Computed values

| compound | symmetry | case | method | remark | result |
|---|---|---|---|---|---|
| freestanding HfO2 membrane with (001) faces and 6 cation layers, derived from the monoclinic P21/c polymorph | - | double-sided HF adsorption, 2 per side per 26 Å² cell | r2SCAN+rVV10 | not checked against measurements; sensitive to the arrangement of H | deviation of the cation interplanar spacing d_1,2 from its bulk value (planes indexed from the higher-vacuum-level surface) 0.8 %; deviation of the cation interplanar spacing d_2,3 from its bulk value (planes indexed from the higher-vacuum-level surface) 0.1 %; deviation of the cation interplanar spacing d_3,4 from its bulk value (planes indexed from the higher-vacuum-level surface) 0.0 %; deviation of the cation interplanar spacing d_4,5 from its bulk value (planes indexed from the higher-vacuum-level surface) -0.2 %; deviation of the cation interplanar spacing d_5,6 from its bulk value (planes indexed from the higher-vacuum-level surface) 1.0 % |
| complex of one oxygen vacancy and 2 fluorine atoms near the a-HfO2/a-InGa3Zn2O8 interface | - | 1.4 Å into the a-InGa3Zn2O8 from interface 1 | HSE06 hybrid DFT | one site in one model | net spin moment, q = 0 0.00 μ_B |
| Mo(C6H6)2 adsorbed on TiN(111), with a full layer of NH in the places of the next N | - | coverage 1.08 per nm², intact | vdW-DF2 | not checked against measurements; an idealized termination | adsorption energy, negative when adsorption is favourable -0.56 eV |
| hexagonal MgNi3B2 (magnesium nickel boride) | P6422 | r²SCAN geometry | PBEsol + Boltzmann transport with a constant mean free path | not checked against measurements | transverse orbital magnetoresistance Δρ/ρ at Bλ = 100 T nm (averaged over three axes) 2.8 %; transverse orbital magnetoresistance Δρ/ρ at Bλ = 1000 T nm (averaged over three axes) 78 %; orbital Δρ∥/ρ0 averaged over three axes at Bℓ = 100 T·nm 1.1 %; orbital Δρ∥/ρ0 averaged over three axes at Bℓ = 1000 T·nm 22 % |